crystal & space group & case & functional & remark & result \\
\hline
Zr2N2Te & No. 164 & - & HSE06 hybrid DFT & - & net magnetic moment 0.00 μB/atom \\
iron(III) vanadate-IV & - & - & r²SCAN+U & - & lowest optical vibration 118 cm⁻¹ \\
NiSiSe & Pca21 & - & r²SCAN+rVV10 & - & net magnetic moment 0.00 μB/atom \\
CaSc2Se4 & No. 10 & - & HSE06 hybrid DFT & - & computed least direct gap 1.53 eV \\
CuBe2GaTe4(102) surface & No. 82 & - & r2SCAN meta-GGA & - & surface energy 0.41 J/m2 \\
Rb7NbBi2Sb2 & No. 4 & temperature: 300 & Boltzmann equation in PET-MAD, on a structure that the potential relaxed and DFT didn't & - & mean lattice thermal conductivity at 300 K by the Boltzmann equation in a learned potential 0.20 W/(m K); lattice thermal conductivity in its best direction at 300 K by the Boltzmann equation in a learned potential 0.20 W/(m K); lattice thermal conductivity in its worst direction at 300 K by the Boltzmann equation in a learned potential 0.19 W/(m K); ratio of the best direction's lattice thermal conductivity to the worst's at 300 K by the Boltzmann equation in a learned potential 1.06; mean lattice thermal conductivity with one isotope of each element at 300 K by the Boltzmann equation in a learned potential 0.20 W/(m K); mean width of the phonons, as a share of their frequency, at 300 K by the Boltzmann equation in a learned potential 5.24 % \\
PbSc2S4 & No. 62 & - & r2SCAN meta-GGA & - & bulk modulus 74 GPa \\
TiTaV2O5N & P1 & - & r²SCAN+U & - & shear modulus 87 GPa; Young's modulus 226 GPa \\
Sc6Ir2O & P21/c & - & r2SCAN meta-GGA & - & volume 18.6 Å³/atom \\
LaAl3(BO3)4 & No. 155 & - & HSE06 hybrid DFT & - & net magnetic moment 0.00 μB/atom \\
Mn4Co & No. 139 & - & r2SCAN meta-GGA & - & density 6.86 g/cm³; energy above competing phases 19 meV/atom; cohesive energy 3.64 eV/atom; states at Fermi level 0.52 per eV per atom \\
Cd2AuGaTe4 & No. 82 & temperature: 600, bands: hse06, carriers: holes, doping: 19 & perturbation theory (r²SCAN) & - & electronic permittivity, as AMSET was given it 10.7 \\
AuIn3Te5 & C222 & - & r²SCAN+rVV10 & - & density 6.37 g/cm³; energy above competing phases 13 meV/atom; cohesive energy 3.04 eV/atom \\
Lu2TiO5 & Cmcm & - & r2SCAN meta-GGA & - & volume 14.0 Å³/atom \\
Ge5Si & C2221 & - & r²SCAN, on the structure from r²SCANh, of the electrons alone, at long wavelengths & - & refractive index in r2SCAN 4.862; birefringence in r2SCAN 0.517 \\
ZnTiMoO6 & No. 60 & - & r²SCANh & - & net magnetic moment 0.00 μB/atom \\
Zn3TeS2 & No. 9 & - & r²SCANh & - & electronic permittivity 6.01; lowest optical vibration at Γ 59 cm⁻¹; highest vibration at Γ, with the longitudinal shift 335 cm⁻¹ \\
Cd2ZnAlSi2As5Se(1-20) surface & No. 1 & - & r2SCAN meta-GGA & - & surface energy 0.56 J/m2 \\
Ca3Ni2Ga3 & No. 63 & - & r2SCAN meta-GGA & - & volume 20.6 Å³/atom \\
Y6FeSb2 & No. 189 & - & r2SCAN meta-GGA & - & largest atomic moment 2.76 μB; magnetisation 0.03 T; size of the spin polarisation at Fermi level 4 %; lead of parallel spins over the best other order 55 meV per magnetic atom \\
AlC2P & No. 122 & temperature: 300 & HSE06 hybrid DFT & - & lattice thermal conductivity in its best direction at 300 K by the Boltzmann equation in HSE06 249.62 W/(m K); mean lattice thermal conductivity with one isotope of each element at 300 K by the Boltzmann equation in HSE06 245.27 W/(m K); share of the heat-carrying phonons' scattering that is by four-phonon collisions at 300 K by the Boltzmann equation in HSE06 1.3 %; free path beyond which half of the heat is carried at 300 K by the Boltzmann equation in HSE06 368.6 nm; lattice thermal conductivity along a at 300 K by the Boltzmann equation in HSE06 249.62 W/(m K); lattice thermal conductivity along b at 300 K by the Boltzmann equation in HSE06 249.62 W/(m K) \\
Cu13Mg3Co4Pt3Rh3O26 & No. 146 & temperature: 300, grain: 50 & Boltzmann equation in PET-MAD, on a structure that the potential relaxed and DFT didn't & - & share of the lattice thermal conductivity that is tunnelling between modes at 300 K by the Boltzmann equation in a learned potential 2.64 %; share of the heat-carrying phonons' scattering that is by four-phonon collisions at 300 K by the Boltzmann equation in a learned potential 16.5 %; free path beyond which half of the heat is carried at 300 K by the Boltzmann equation in a learned potential 217.4 nm; lattice thermal conductivity along a at 300 K by the Boltzmann equation in a learned potential 14.76 W/(m K); lattice thermal conductivity along b at 300 K by the Boltzmann equation in a learned potential 14.76 W/(m K); lattice thermal conductivity along c at 300 K by the Boltzmann equation in a learned potential 18.08 W/(m K) \\
ordered W0.25Mo0.75S2 & No. 59 & - & Boltzmann equation in r²SCAN+rVV10 & relaxed again to a volume 8% larger than its try's & share of the lattice thermal conductivity that is tunnelling between modes at 300 K by the Boltzmann equation in r2SCAN 0.19 %; ratio of the best direction's lattice thermal conductivity to the worst's at 300 K by the Boltzmann equation in r2SCAN 19.12; lattice thermal conductivity in r2SCAN with dispersion forces at 300 K in the worst direction 3.65 W/(m K); mean width of the phonons, as a share of their frequency, in r2SCAN with dispersion forces at 300 K 0.2 %; mean lattice thermal conductivity at 300 K by the Boltzmann equation in r2SCAN 46.72 W/(m K) \\
BaSrHgSn & No. 129 & temperature: 300, bands: hse06, carriers: holes, doping: 19 & r²SCAN's bands fitted to HSE06's (with spin-orbit coupling) & - & band gap of the bands used, in HSE06 with spin-orbit coupling 0.20 eV \\